At the r²SCAN with the gap of HSE06, with independent particles level, SrCaSi [Pnma] shows a film's extinction coefficient k at 193 nm of 1.46 and a film's refractive index n at 193 nm of 1.13.
According to DFT (r2SCAN), the (101) facet of copper magnesium tin telluride (Cu2MgSnTe4) [I-42m, no. 121] has a surface energy of 0.40 J/m2.
According to DFT (r2SCAN), intermetallic V2Ga5 [P4/mbm, no. 127] has a density of 6.92 g/cm³, an energy above competing phases of -85 meV/atom, a cohesive energy of 3.67 eV/atom and a states at Fermi level of 0.19 per eV per atom.
According to a fit to the RPA's screening (on r²SCAN's bands), Ba4OF6 [P4_2/nmc, no. 137] has an inverse range of the screening of 1.33 Å⁻¹.
At the DFT (r2SCAN) level, Ni7Al [Fm-3m] shows a formation energy of -0.19 eV/atom.
At the r²SCAN+rVV10 level, the (110) facet of PbGeTe2 [Pm, no. 6] shows a surface energy of 0.29 J/m2.
According to the Boltzmann equation for a metal (r²SCAN, scaled by Ziman's formula, with PBEsol's spin-orbit correction), hafnium telluride (HfTe3) [P2_1/m, no. 11] has a phonon-limited resistivity at 77 K by Ziman's formula in r2SCAN, with any correction for spin-orbit coupling of 20.17 μΩ cm.
At the a device simulation on DFT inputs level, Sc4C3 [I-43d] (wavelength: 850, thickness: 800, diameter: 10, bias: 2.8, gap: HSE06, bands: hse06, electron mobility: 120) (remark: with an input set by hand) shows a mobility of electrons in the photodiode of 120.0 cm²/(V s).
According to DFT (r2SCAN), the (221) surface of Nb4NiSi [P4/mcc] (no spin) has a work function of 4.10 eV.
At the r²SCAN+U level, magnesium zinc tin oxide (Mg30ZnSnO32) [P4/mmm, no. 123] shows a volume of 9.6 Å³/atom.
According to DFT (r2SCAN), C15 SrPt2 has a width of the hyperbolic range of photon energy of 0.00 eV, a chroma C* of 12, a lightness L* of 82, a redness a* of -3, a yellowness b* of 11 and a least plasma energy over polarisations of 4.47 eV.
At the DFT (r2SCAN) level, intermetallic Mg3Au2Zn [P-3m1, no. 164] shows a density of 8.45 g/cm³, an energy above competing phases of 20 meV/atom, a cohesive energy of 2.70 eV/atom and a states at Fermi level of 0.26 per eV per atom.
At the DFT (PBEsol) level, Fe3Ni2 [I4/mmm] shows a mean linear thermal expansion at 300 K in the full quasi-harmonic approximation by PBEsol of 11.1 10⁻⁶/K and a share of the positive part of the expansion at 300 K that modes with a negative Grüneisen parameter cancel, by PBEsol of 0.00 %.
At the hybrid DFT (HSE06) level, Ruddlesden-Popper Ba2SnO4 shows a calculated least direct gap of 4.72 eV and a calculated band gap with spin-orbit coupling of 4.37 eV.
According to DFT (r2SCAN), intermetallic Y3Ag [Pnma, no. 62] has a formation energy of -0.13 eV/atom.
According to DFT (r2SCAN), the (110) facet of intermetallic Ti2MoAu [P4/mmm, no. 123] has a work function of 4.34 eV.
At the DFT (r2SCAN) level, copper germanide (Cu7Ge3) [C2/m, no. 12] shows a bulk modulus of 134 GPa.
According to DFT (r2SCAN), gadolinium gallium oxide (Gd3GaO6) [Cmc2_1, no. 36] (remark: the magnetic order is undecided) has a magnetic moment of 0.00 μB/atom.
Experimentally, Mg3V2O8 (Cmce) has an optical gap of 3.85 eV (fundamental absorption boundary, optical absorption). According to hybrid DFT (HSE06), magnesium vanadium oxide (Mg3V2O8) [C2/m, no. 12] has a calculated band gap of 4.65 eV.
At the r²SCAN+U level, lithium copper iron oxide (Li3CuFe2O6) [C2/m, no. 12] shows a shear modulus of 78 GPa and a Young's modulus of 196 GPa.
At the DFT (r2SCAN) level, lanthanum molybdenum oxide (La2MoO6) [I4_1/acd, no. 142] shows a bulk modulus of 104 GPa.
At the DFT (r2SCAN) level, D023-ZrGa3 [I4/mmm, no. 139] shows a density of 7.30 g/cm³, an energy above competing phases of -39 meV/atom, a cohesive energy of 4.07 eV/atom and a states at Fermi level of 0.21 per eV per atom.
According to DFT (r2SCAN), yttrium titanium oxide (Y2Ti2O7) [P2_1/c, no. 14] (remark: without LO-TO splitting) has a highest zone-center phonon of 933 cm-1.
At the Boltzmann equation in r²SCAN level, Cu3VS4 [P-43m] shows a ratio of the best direction's lattice thermal conductivity to the worst's at 300 K by the Boltzmann equation in r2SCAN of 1.00, a lattice thermal conductivity in its worst direction at 300 K by the Boltzmann equation in r2SCAN of 8.62 W/(m K), a mean width of the phonons, as a share of their frequency, at 300 K by the Boltzmann equation in r2SCAN of 1.73 % and a mean lattice thermal conductivity in r2SCAN at 300 K of 8.62 W/(m K).
According to DFT (r2SCAN), the (110) facet of zirconium tin carbide (Zr3SnC) [Pm-3m, no. 221] has a work function of 2.90 eV.
At the r²SCAN+rVV10 level, the (110) facet of copper mercury gallium telluride (CuHg2GaTe4) [I-42m, no. 121] shows a surface energy of 0.36 J/m2.
At the Boltzmann equation in r²SCAN level, barium aluminum nitride (Ba3Al3N5) [P-1, no. 2] shows a share of the lattice thermal conductivity that is tunnelling between modes at 300 K by the Boltzmann equation in r2SCAN of 8.00 %, a ratio of the best direction's lattice thermal conductivity to the worst's at 300 K by the Boltzmann equation in r2SCAN of 1.28, a lattice thermal conductivity in its worst direction at 300 K by the Boltzmann equation in r2SCAN of 3.81 W/(m K), a mean width of the phonons, as a share of their frequency, in r2SCAN at 300 K of 1.3 % and a mean lattice thermal conductivity at 300 K by the Boltzmann equation in r2SCAN of 4.35 W/(m K).
According to DFT (r2SCAN), intermetallic HfAg3 [Pmmn, no. 59] has a volume of 17.9 Å³/atom.
According to r²SCAN+rVV10, thallium indium sulfide (TlIn5S6) [P2_1/m, no. 11] has a formation energy of -0.71 eV/atom.
At the HSE06, on the structure from r²SCAN level, calcium niobium oxide (Ca3NbO6) [Cmc2_1, no. 36] shows an electronic permittivity of 5.73.
According to DFT (r2SCAN), copper platinum sulfide (Cu3Pt3S8) [R-3m, no. 166] has a density of 6.78 g/cm³, an energy above competing phases of 8 meV/atom, a cohesive energy of 4.13 eV/atom and a states at Fermi level of 0.21 per eV per atom.
At the DFT (r2SCAN) level, R-Nb2O5 shows a lattice thermal conductivity in its best direction at 300 K by the Boltzmann equation in r2SCAN of 10.66 W/(m K).